Simulation summary

Task: estimate the r2SCAN result for hexagonal TiNbAlN (P-6m2, No. 187) (remark: metallic, and in good metals electrons carry most of the heat).
Answer: electronic thermal conductivity by Wiedemann Franz at 300 K 29 W/(m K), bulk over shear modulus 1.59, longitudinal sound speed 7.79 km/s, transverse sound speed 4.56 km/s, mean sound speed 5.05 km/s, Debye temperature 631 K and minimum lattice thermal conductivity 1.7 W/(m K)

Task: estimate the r2SCAN result for cubic Nb6Ni16Ge7 (Fm-3m, No. 225) (remark: metallic, and in good metals electrons carry most of the heat).
Answer: electronic thermal conductivity by Wiedemann Franz at 300 K 7.6 W/(m K), bulk over shear modulus 2.25, longitudinal sound speed 6.18 km/s, transverse sound speed 3.26 km/s, mean sound speed 3.65 km/s, Debye temperature 466 K and minimum lattice thermal conductivity 1.3 W/(m K)

Q: What does r2SCAN give for tetragonal Au4Al3 (I4/mmm, No. 139) (remark: metallic, and in good metals electrons carry most of the heat)?
A: The electronic thermal conductivity by Wiedemann Franz at 300 K is 40 W/(m K), the bulk over shear modulus is 3.58, the longitudinal sound speed is 3.77 km/s, the transverse sound speed is 1.70 km/s, the mean sound speed is 1.91 km/s, the Debye temperature is 224 K and the minimum lattice thermal conductivity is 0.61 W/(m K).

Q: What does r2SCAN give for Li2AgSn (F-43m) (remark: metallic, and in good metals electrons carry most of the heat)?
A: The electronic thermal conductivity by Wiedemann Franz at 300 K is 81 W/(m K), the bulk over shear modulus is 2.02, the longitudinal sound speed is 3.89 km/s, the transverse sound speed is 2.12 km/s, the mean sound speed is 2.37 km/s, the Debye temperature is 272 K and the minimum lattice thermal conductivity is 0.67 W/(m K).

Task: estimate the r2SCAN result for Sc2MgCSb (P4/mmm) (remark: metallic, and in good metals electrons carry most of the heat).
Answer: electronic thermal conductivity by Wiedemann Franz at 300 K 20 W/(m K), bulk over shear modulus 1.29, longitudinal sound speed 6.61 km/s, transverse sound speed 4.08 km/s, mean sound speed 4.50 km/s, Debye temperature 512 K and minimum lattice thermal conductivity 1.2 W/(m K)

Q: What does r2SCAN give for tetragonal VPd2Au (P4/mmm, No. 123) (remark: metallic, and in good metals electrons carry most of the heat)?
A: The electronic thermal conductivity by Wiedemann Franz at 300 K (PBEsol) is 55 W/(m K), the bulk over shear modulus is 3.07, the longitudinal sound speed is 4.34 km/s, the transverse sound speed is 2.07 km/s, the mean sound speed is 2.33 km/s, the Debye temperature is 279 K and the minimum lattice thermal conductivity is 0.76 W/(m K).

Task: estimate the r2SCAN result for trigonal Ti3VC2P2 (P3m1, No. 156) (remark: metallic, and in good metals electrons carry most of the heat).
Answer: electronic thermal conductivity by Wiedemann Franz at 300 K 17 W/(m K), bulk over shear modulus 1.47, longitudinal sound speed 9.03 km/s, transverse sound speed 5.40 km/s, mean sound speed 5.97 km/s, Debye temperature 773 K and minimum lattice thermal conductivity 2.1 W/(m K)

Q: What does r2SCAN give for tetragonal ZrGa (I4_1/amd, No. 141) (remark: metallic, and in good metals electrons carry most of the heat)?
A: The electronic thermal conductivity by Wiedemann Franz at 300 K is 23 W/(m K), the bulk over shear modulus is 1.49, the longitudinal sound speed is 5.79 km/s, the transverse sound speed is 3.44 km/s, the mean sound speed is 3.81 km/s, the Debye temperature is 424 K and the minimum lattice thermal conductivity is 0.98 W/(m K).

Q: What does r2SCAN give for tetragonal TaPd6Zn (P4/mmm, No. 123) (remark: metallic, and in good metals electrons carry most of the heat)?
A: The electronic thermal conductivity by Wiedemann Franz at 300 K is 47 W/(m K), the bulk over shear modulus is 2.51, the longitudinal sound speed is 4.87 km/s, the transverse sound speed is 2.48 km/s, the mean sound speed is 2.78 km/s, the Debye temperature is 337 K and the minimum lattice thermal conductivity is 0.90 W/(m K).

Task: estimate the r2SCAN result for tetragonal LaIr2Si2 (P4/nmm, No. 129) (remark: metallic, and in good metals electrons carry most of the heat).
Answer: electronic thermal conductivity by Wiedemann Franz at 300 K 15 W/(m K), bulk over shear modulus 2.52, longitudinal sound speed 4.96 km/s, transverse sound speed 2.53 km/s, mean sound speed 2.83 km/s, Debye temperature 324 K and minimum lattice thermal conductivity 0.82 W/(m K)

Task: estimate the r2SCAN result for orthorhombic W2C (Pnnm, No. 58) (remark: metallic, and in good metals electrons carry most of the heat).
Answer: electronic thermal conductivity by Wiedemann Franz at 300 K 33 W/(m K), bulk over shear modulus 2.00, longitudinal sound speed 5.89 km/s, transverse sound speed 3.22 km/s, mean sound speed 3.59 km/s, Debye temperature 462 K and minimum lattice thermal conductivity 1.3 W/(m K)
When W2C (phase not stated) is measured, the Debye temperature is 330 K.

Q: What does r2SCAN give for tetragonal SrGa4 (I4/mmm, No. 139) (remark: metallic, and in good metals electrons carry most of the heat)?
A: The electronic thermal conductivity by Wiedemann Franz at 300 K is 39 W/(m K), the bulk over shear modulus is 1.82, the longitudinal sound speed is 4.17 km/s, the transverse sound speed is 2.35 km/s, the mean sound speed is 2.61 km/s, the Debye temperature is 283 K and the minimum lattice thermal conductivity is 0.65 W/(m K).